Calculated properties

Calculations on a sheet of WMo3O12 (-2% biaxial strain in its plane) with PET-MAD-S 1.6 (machine-learned potential) yield an E_strain of 8.793 meV atom⁻¹ and a mean in-plane 2D stress (positive = tensile) of -4.026 N/m. With rigid-ion Morse (force field), we obtain for ZrO2 (P42/nmc) (+0.5% uniaxial strain along [001]) (remark: doubtful) an E_strain of 0.515 meV atom⁻¹ and a uniaxial tensile stress (negative in compression) of 3.082 GPa. Calculations on NbZrHf2O8 (Pmm2) (+2% uniaxial strain along [100], other dimensions held) with PET-OMAD-S (machine-learned potential) yield an E_strain of 5.244 meV atom⁻¹ and a uniaxial tensile stress (negative in compression) of 7.604 GPa. Calculations on Cd4TiCaSb4 (P2/m) (-2.4% uniaxial strain along [010]) with PET-OMat-S (machine-learned potential) yield an E_strain of 1.127 meV atom⁻¹ and a uniaxial tensile stress (negative in compression) of -0.531 GPa. Calculations on tetragonal perovskite TiPbO3 (+1.5% biaxial strain in the (001) plane) with SCAN yield an E_strain of 5.174 meV atom⁻¹ and an average in-plane normal stress (+ tensile, − compressive) of 3.833 GPa. With r2SCAN, we obtain for AlGaIn2S5O (Cm) (-1.2% uniaxial strain along [010]) an E_strain of 1.185 meV atom⁻¹ and a uniaxial tensile stress (negative in compression) of -1.580 GPa. With PET-OMat-S (machine-learned potential), we obtain for brookite TiO2 (-3% biaxial strain in the (001) plane) an E_strain of 19.86 meV atom⁻¹ and an average in-plane normal stress (+ tensile, − compressive) of -9.555 GPa. Calculations on Ta2W2C3N (Fmm2) (-1.5% biaxial strain in the (001) plane) with PET-MAD-S 1.6 (machine-learned potential) yield an E_strain of 9.476 meV atom⁻¹ and an average in-plane normal stress (+ tensile, − compressive) of -9.678 GPa. With LAK, we obtain for In2PAs (R3m) (+2% uniaxial strain along [11-20]) an E_strain of 2.910 meV atom⁻¹ and a uniaxial tensile stress (negative in compression) of 1.651 GPa. Calculations on Sn2GeSi3N8 (C2) (+1.6% biaxial strain in the (001) plane, other dimensions held) with PET-OMat-S (machine-learned potential) yield an E_strain of 8.259 meV atom⁻¹ and an average in-plane normal stress (+ tensile, − compressive) of 6.827 GPa. With PET-OMat-S (machine-learned potential), we obtain for alumotantite (TaAlO4) (-2% uniaxial strain along [010]) an E_strain of 4.145 meV atom⁻¹ and a uniaxial tensile stress (negative in compression) of -6.535 GPa. Calculations on Zn2SSe (P-4m2) (+1.2% uniaxial strain along [001]) with LDA yield an E_strain of 0.537 meV atom⁻¹ and a uniaxial tensile stress (negative in compression) of 0.719 GPa.